At the DD-RSH-CAM level, Ga on Sr's site in cubic SrTiO3 (space group Pm-3m) shows a nearest-neighbour Ga–O distance, charge state +1 of 1.92 Å, a Ga dopant offset from the lattice site at q = +1 of 1.09 Å, a nearest-neighbour Ga–O distance, charge state -1 of 2.67 Å and a Ga dopant offset from the lattice site at q = -1 of 0.12 Å.
At the PBE0-D3(BJ) level, the gas-phase reaction Fe(tfac)3 → Fe(tfac)2 + tfac (tfac: trifluoroacetylacetonato) (remark: not checked against measurements; a ground state's spin is unsure) shows a BDE at 298 K of 207.9 kJ mol⁻¹ and a ΔS(298 K, 1 bar) for the reaction of 207 J/(mol K).
At the DLPNO-CCSD(T)/CBS//B3LYP-D4 plus ωB97M-V/SMD solvation with no outer waters level, the reaction [TaO(OH)3(H2O)2] + C4H6O6 ⇌ [Ta(C4H4O6)(OH)3(H2O)] + 2 H2O in aqueous solution (ligand, in any protonation state: L-tartrate) (remark: not checked against measurements, and ωB97M-V/SMD's mean absolute error on binding constants is 8.1 log units) shows a log10(Keq) at T = 25 °C of 9.2.
According to PBE0-D3(BJ) on r2SCAN+rVV10 geometries, the reaction Si-O + HF → Si-F + H-O of one molecule with one Si-O bond in a-SiO2 with OH:Si = 1:6 (Si36O75H6 cell) (at one 1.61 Å bond picked as typical, with the attacked Si bonded to 4 O, and the leaving O to 2 Si at an angle of 156° to the bond) (remark: the same calculation in r2SCAN+rVV10 missed its lab check on reaction energies; the glass is a bond-switching model; the attacked bond doesn't fully break) has a reaction energy ΔE referenced to the isolated molecule and the bare glass, negative if favorable of 0.14 eV.
At the optB88-vdW//rev-vdW-DF2 level, the dissociation of adsorbed Ni(CH2CHCH2)(CH2CCH2) into adsorbed Ni(CH2CHCH2) and CH2CCH2 on the Si-terminated NiSi2(111) surface (remark: this method puts whole depositions too far uphill) shows a reaction energy with each species adsorbed separately of -0.49 eV.
At the DFT (r2SCAN) level, interstitial hydrogen in amorphous indium gallium zinc oxide (In:Ga:Zn = 2:2:1) (mean over sites) (remark: a learned potential made the glass; not checked against measurements; the RPA puts such levels lower in energy; some of its traps are shallow in r2SCAN, and may ionise in a larger cell) shows a (+1/-1) transition level below the conduction band of -0.85 eV and a thermodynamic transition level ε(+1/-1) measured downwards from the CBM, after any downhill hop in each charge state of -0.85 eV.
At the harmonic transition-state theory on RPBE//rev-vdW-DF2 level, the surface step Ta(CH3)3Cl2* + Al(CH3)2Cl* → Ta(CH3)3Cl* + Al(CH3)2Cl2* on the aluminum-terminated (110) face of Al3Ta (remark: only an estimate, as no saddle converged; further bonds break past the saddle) shows a log10 of the reverse rate constant in s⁻¹ at 300 °C, per site at unit coverages of -3.9.
At the DFT (r2SCAN) level, off-center Zr on the Co site in CoSi2 (space group Fm-3m) (remark: not checked against measurements) shows a formation energy relative to the most stable Zr site in the extreme Co-rich limit, where a native defect has zero formation energy of 1.79 eV, a formation energy relative to the most stable Zr site in the extreme Si-rich limit, where a native defect has zero formation energy of 0.65 eV and a formation energy above that of the most favorable Zr site, for chemical potentials at the middle of their allowed range of 1.12 eV.
At the B2GP-PLYP-D3(BJ)//ωB97X-D3(BJ) level, gaseous Ru(PhEt)(cod) (name: (1,5-cyclooctadiene)(ethylbenzene)ruthenium) (remark: not checked against measurements; the ion is at best metastable; a dipole-bound anion wouldn't show in this basis) shows an AEA of -0.46 eV.
At the optB88-vdW//r2SCAN+rVV10 level, pyridine adsorbed on Si(100) (2×1) reconstructed surface with every dimer atom capped by one H (1.18 nm² cell) (remark: not checked against measurements) shows a molecular ΔE_ads (negative for binding) of -0.36 eV.
At the scalar-relativistic MP2 level, the isolated neutral O–Ge diatomic system (lowest electronic state found, head-on collision, by centre-of-mass energy) (remark: not checked against measurements) shows a r_min(E = 1000 eV) of 0.3984 Å and a r_min(E = 3000 eV) of 0.2549 Å.
According to r2SCAN with HSE06 band edges + a polaron self-interaction correction, Sn on Ti's site in anatase TiO2 (space group I41/amd) (in the growth that favours it most, with chemical potentials relative to the elements of 0 eV for Sn and -4.39 eV for Ti) (remark: not checked against measurements) has a formation energy E_f of the defect with charge +1 for a Fermi level at the top of the valence band of 0.04 eV.
At the HSE06 on r2SCAN+rVV10 geometries level, hexagonal wurtzite AlN ((0001) film at -2% biaxial strain, uniform polarization reversal through the layered hexagonal structure) shows a calculated E_gap (at the transition state) of 5.1 eV.
At the DFT (r2SCAN) level, N_i diffusion in B1 MgO (path: the lowest for long-range travel, charge -1) (remark: not checked against measurements) shows a migration energy barrier of 1.27 eV.
According to r2SCAN+rVV10, wurtzite AlN with Ca on 16.7% of the cation sites and Hf on 16.7% of the cation sites ((0001) film at +3% biaxial strain, one quasi-random Al32Ca8Hf8N48 cell) has a crystal volume per cation-sublattice site of 24.83 Å3, a c/a lattice parameter ratio of 1.463, an average internal cell parameter u, in units of c of 0.4043 and an average biaxial film stress σf (compressive negative) of 7.7 GPa.
According to r2SCAN+rVV10, the reaction Al* + 3 F* + 3 SiH4(g) → Al vacancy + AlH3(g) + 3 SiH3F(g) at a top Al atom (originally bonded to 5 F) on (11-20) face of alpha-AlF3 (1.39 nm² cell) (remark: this method missed its lab check on which materials etch) has a total reaction energy per atom removed of 6.15 eV.
At the binary-encounter-Bethe (BEB) theory on Hartree-Fock orbitals with an ωB97M-V threshold level, gaseous AuF2 (name: gold difluoride) (remark: not checked against measurements; its ionization threshold is unsure; Hartree-Fock's electronic state may differ from DFT's) shows a total electron impact ionisation cross-section at 15 eV of 0.129 Å², a total electron impact ionisation cross-section at 20 eV of 1.06 Å², a total electron impact ionisation cross-section at 30 eV of 3.21 Å², a total electron impact ionisation cross-section at 50 eV of 5.39 Å², a total electron impact ionisation cross-section at 70 eV of 6.26 Å² and a total electron impact ionisation cross-section at 100 eV of 6.64 Å².
At the LAK + Landauer transport level, Si at the Σ5 (210)[001] symmetric tilt grain boundary in fcc Rh (substituting for Rh, 3.1 solute atoms per nm²) (remark: the same calculation in r2SCAN missed its lab check on pure metals' clean boundaries; the solute changed the boundary's structure; may not be converged) shows a segregation-induced change in GB specific resistance of 0.226 fΩ m², a specific resistance of 0.528 fΩ m², a mean electron reflectivity of 55.6 % and a Landauer G/A of 1.053 ×10¹⁵ S/m².
At the LAK ΔSCF on r2SCAN geometries level, an O atom (of a hydroxyl; neighbours Ga at 1.89 Å (which has 4 O), Zn at 1.99 Å (4 O), Zn at 2.12 Å (5 O); H at 0.981 Å; 0.98 Å from the defect) at interstitial H (charge -1; as a hydroxyl; nearest metals Ga at 2.3 Å, Zn at 2.4 Å, Zn at 2.5 Å, Zn at 2.6 Å and Zn at 2.6 Å) in amorphous In-Ga-Zn oxide (In:Ga:Zn = 1:3:6) (remark: a learned potential made the glass; metals trap two of the electrons, and in HSE06 such forms are almost never as stable as charge +1; includes a lasting rearrangement of the glass; without the cell's charged background, about 0.2 eV higher per unit of positive charge) shows a core-electron binding energy shift ΔCEBE of O 1s from the O mean in the defect-free film of 1.87 eV.
According to DFT (r2SCAN), an O atom (neighbours Ga at 1.81 Å (which has 3 O), Ga at 1.89 Å (4 O), In at 2.20 Å (5 O); 3.29 Å from the defect) at an O vacancy (charge +1; the missing O was bonded to 2 In and 1 Ga; nearest metals In at 1.8 Å, Ga at 2.0 Å, Zn at 3.0 Å, In at 3.1 Å and Ga at 3.4 Å) in low-density non-crystalline InGaZnO4 (mass density 4.75 g/cm³) (remark: not checked against measurements; a learned potential made the glass; this form is never the stable one in HSE06) has a one-third of the trace of the ¹⁷O hyperfine tensor of -24.8 MHz, a principal ¹⁷O hyperfine coupling constant of smallest magnitude of -12.1 MHz, a ¹⁷O hyperfine coupling Ayy (intermediate-magnitude principal value) of -12.4 MHz and a largest-magnitude principal value of the ¹⁷O hyperfine tensor of -49.9 MHz.
At the RPBE//rev-vdW-DF2 level, the decomposition of adsorbed Mo(HCl)(NH2)Cl2 to adsorbed Mo(NH2)Cl2 and HCl over the Mo/N-terminated (001) surface of β-Mo2N (remark: the barrier may be far too high, as the path may not begin at the reactant's lowest pose; further bonds break past the saddle) shows a reaction barrier measured from the adsorbed reactant of 0.58 eV.
According to r2SCAN+rVV10, wurtzite-structure GaN containing 4.17 at.% zinc and 4.17 at.% tin relative to total cations (stress-free, one quasi-random Ga44Zn2Sn2N48 cell) has an effective coordination number around Ga of 4.0, an average length of bonds to Ga of 1.945 Å, an effective coordination number around Zn of 4.0, an average length of bonds to Zn of 2.021 Å, an effective coordination number around Sn of 4.0 and an average length of bonds to Sn of 2.047 Å.
At the LAK on r2SCAN geometries level, an In atom (neighbours O at 2.06, 2.07, 2.13 and 2.13 Å; nearest metal Zn at 3.14 Å; 1.91 Å from the defect) at an O vacancy (charge +1; the missing O was bonded to 1 In, 1 Ga and 1 Zn; nearest metals Zn at 1.8 Å, In at 1.9 Å, Ga at 2.4 Å, Zn at 3.0 Å and In at 3.3 Å) in amorphous In-Ga-Zn oxide (In:Ga:Zn = 2:1:2) (remark: a learned potential made the glass; this form is never the stable one in HSE06) shows an integrated s spin density within the atom's PAW sphere of 0.030 electrons, a spin-up minus spin-down p occupancy of the atom's PAW sphere of 0.032 electrons and a nd↑ − nd↓ in the atom's PAW sphere of 0.016 electrons.
According to LAK on r2SCAN geometries, an O atom (bonded to 1 In and 2 Ga; 3.35 Å from the defect) at an O vacancy (charge +2; the missing O was bonded to 1 In, 1 Ga and 2 Zn; nearest metals Zn at 1.9 Å, Ga at 2.0 Å, In at 2.0 Å, Zn at 2.7 Å and Zn at 3.7 Å) in amorphous indium gallium zinc oxide with an atomic ratio of In:Ga:Zn = 2:1:1 (remark: such values missed their lab check; a learned potential made the glass; includes a lasting rearrangement of the glass) has a nuclear quadrupole coupling constant C_Q of ¹⁷O of 4.63 MHz.
According to optB88-vdW//r2SCAN+rVV10, the reaction C4H7O* + H2O → butanal + OH* at a full inhibitor layer of butanal (bound by butanal → C4H7O* + ½ H2; 4.0 per nm²) on clean (110) surface of tungsten (1.48 nm² cell) (remark: r2SCAN+rVV10 missed its lab check on layers' densities and losses; other bonds change too) has an overall reaction energy, separated reactants to separated products of 0.92 eV and a desorption energy of the gaseous by-product of 1.27 eV.
At the transition-state theory on rev-vdW-DF2//r2SCAN+rVV10 level, the reaction Si (adatom) + Al (top layer) → Si (top layer) + Al (adatom) (an adatom's exchange into the top layer) on clean AlN(11-20) (1.07 nm² cell) (remark: not checked against measurements; its electronic state is in doubt) shows a log10 of the rate coefficient for crossing the barrier, in s⁻¹, at 1100 °C of 7.3, a log10 of the rate coefficient for crossing the barrier, in s⁻¹, at 1350 °C of 8.3 and a log10 of the rate coefficient for crossing the barrier, in s⁻¹, at 1600 °C of 8.9.
At the scalar-relativistic CCSD(T) level, an isolated pair of neutral O and Mg atoms (lowest electronic state found, relative to the separate atoms) (remark: not checked against measurements) shows an interaction energy ΔE_int at 0.8 Å of 57.67 eV, an interaction energy ΔE_int at 0.9 Å of 38.92 eV, an interaction energy ΔE_int at 1 Å of 24.98 eV, an interaction energy ΔE_int at 1.1 Å of 14.44 eV, an interaction energy ΔE_int at 1.2 Å of 7.442 eV and an interaction energy ΔE_int at 1.3 Å of 3.008 eV.
According to DD-RSH-CAM, a substitutional selenium impurity at the nitrogen site in sinoite (N2OSi2) (remark: this method missed its lab check) has a maximum stable charge state of 1 e and a lowest stable charge state q of -3 e.
According to RPBE//r2SCAN+rVV10, the reaction RuCp2 → Ru(C5H5)* + C5H5* (dissociative adsorption) on uncovered Ir(111) surface (1.02 nm² cell) (remark: not checked against measurements; crowded by its periodic images) has an energy of reaction, from isolated reactants to product of -0.31 eV.
At the ωB97M(2)//PBE0-D3(BJ) level, gaseous ReF4 shows a quartet-to-broken-symmetry-doublet energy difference of 18.5 kJ mol⁻¹.
According to ωB97X-D3(BJ), gaseous SnH2(py)⁻ (doublet, anion of: dihydrido(pyridine)tin) has a Hirshfeld charge on Sn of -0.08 e, a partial charge (Hirshfeld) per terminal H on the central Sn of -0.18 e, a Hirshfeld charge on the pyridine ligand of -0.56 e, a spin population (Hirshfeld) of the tin atom of 0.01, a Hirshfeld spin on each terminal H bound directly to the central Sn of 0 and a Hirshfeld spin population on the pyridine ligand of 0.98.
At the ωB97M-V//ωB97X-D3(BJ) level, the gas-phase dissociation Te(OH)(OMe)⁻ → Te(OMe)⁻ + OH (remark: not checked against measurements) shows a reaction energy for dissociation at 0 K of 2.04 eV.